Calculated properties

Q: What does r2SCAN with the gap of HSE06, with independent particles give for GaCrTeO6 [P42nm] (gap: HSE06, wavelength: 270, period: 74, width: 22, height: 111)?
A: The film refractive index at 270 nm is 2.26 and the k_film(270 nm) is 0.05.